## BaSr2TeO6 (space group P21/c, #14)
r²SCAN results
quadrupole coupling size (Sr): 47.3 MHz
highest NQR line (Sr): 7.36 MHz
field gradient Vzz (Te): 1.68 ×10²¹ V/m²
field gradient's asymmetry (Te): 0.98

## Cu2Au3 (space group I4/mmm)
r²SCAN results
mean Bader basin volume (Cu): 10.9 Å³
mean Bader basin volume (Au): 18.0 Å³

## K3GaF6 (space group P21/c, #14)
r2SCAN + spin-orbit coupling results
valence spin splitting: 0.00 meV
valence spin splitting coefficient α: 0.00 eV Å
conduction spin splitting: 0.00 meV
conduction spin splitting coefficient α: 0.00 eV Å

## Ti2WFe5B2 (space group P4/mbm)
r²SCAN results
colour CIELAB (L*): 83
colour CIELAB (a*): -2
colour CIELAB (b*): 1
colour CIELAB (C*): 2

## Co3(PO4)2·8H2O (space group C2/m, #12)
r2SCAN+U+rVV10 results
electrons per atom (filled shells, Co 3d): 7.2
band centre from the valence band top (filled shells, Co 3d): -2.55 eV
electrons per atom (filled shells, H 1s): 0.4
band centre from the valence band top (filled shells, H 1s): -8.23 eV
electrons per atom (filled shells, P 3p): 1.1
band centre from the valence band top (filled shells, P 3p): -6.02 eV

## PrTbYb2S6 (space group P21/m, #11)
r2SCAN+rVV10 results
volume: 23.1 Å³/atom

## Ba2BePaS5 (space group P21, #4)
r2SCAN+rVV10 results
electron density of states mass: 0.76 m_e
effective density of conduction states at 300 K: 1.7e+19 per cm³
distance to the next conduction band of its spin: 0.25 eV
hole density of states mass: 18 m_e
effective density of valence states at 300 K: 1.9e+21 per cm³
distance to the next valence band of its spin: 0.00 eV

## MgF2 (space group Imma, #74)
r2SCAN + spin-orbit coupling results
valence spin splitting: 0.00 meV
valence spin splitting coefficient α: 0.00 eV Å
conduction spin splitting: 0.00 meV
conduction spin splitting coefficient α: 0.00 eV Å

## Nd6CdSi2S14 (space group P3, #143)
r²SCAN results
nearest neighbours (Si–S): 2.09 Å
nearest neighbours (Cd–S): 2.68 Å
nearest neighbours (Nd–S): 2.86 Å

## Mo2Rh3Pt3 (space group P-6m2, #187)
r²SCAN results
field gradient Vzz (Rh): 0.96 ×10²¹ V/m²
field gradient's asymmetry (Rh): 0.89

## Zr2NbPt (space group P4/mmm, #123)
r²SCAN results
resistivity times mean free path along worst axis: 13.5 ×10⁻¹⁶ Ω m²

## SrY4Si3O13 (space group P63, #173)
r²SCAN results
hydrostatic bulk modulus: 140 GPa

## K3Sm2ErS6 (space group C2/m)
r2SCAN+rVV10 results
distance to the next valence band: 0.00 eV

## Cs3Pu2ZrTe6 (space group C2/m, #12)
r2SCAN+rVV10 results
electron mass (along b): 2.0 m_e
electron mass (at 8° from a): 3.1 m_e
electron mass (at 8° from the normal to the ab plane): 12 m_e

## Sr2ScO4 (space group I4/mmm, #139)
r²SCAN results
interband ε2 (0.5 eV): 8.5
interband ε2 (0.75 eV): 7.4
interband ε2 (1 eV): 5.6
interband ε2 (1.25 eV): 3.0
interband ε2 (1.5 eV): 1.4
interband ε2 (2 eV): 0.34

## NaCeIn2Br6 (space group R3, #146)
r2SCAN+U results
volume: 36.4 Å³/atom

## Zr2TaAl (space group P4/mmm)
r²SCAN results
interband ε2 (3 eV): 18
interband ε2 (5 eV): 13

## bobierrite (Mg3(PO4)2·8H2O)
r2SCAN+rVV10 results
field gradient Vzz (P): 1.00 ×10²¹ V/m²
field gradient's asymmetry (P): 0.56

## Hf2Nb3Ru (space group P63/mmc, #194)
r²SCAN results
formation energy: -0.23 eV/atom

## C13H4BF10NO2S (space group P-1, #2)
r2SCAN+rVV10 results
theoretical least direct gap: 3.83 eV

## Mo2CrB2 (space group Immm, #71)
r²SCAN results
interband ε2 (3 eV): 17
interband ε2 (5 eV): 13

## Rb4AgI5 (space group I4, #79)
r2SCAN+rVV10 results
theoretical least direct gap with spin-orbit coupling: 3.20 eV

## Li6GeO4Br2 (space group F-43m)
r²SCAN results
energy above hull: 26 meV/atom
cohesive energy: 4.10 eV/atom
density: 3.18 g/cm³

## Ti4CuAu3 (space group P4mm)
r²SCAN results
absorption of a small sphere in water (400 to 700 nm): 13 μm²/μm³
absorption of a small sphere in water (700 to 1350 nm): 4.0 μm²/μm³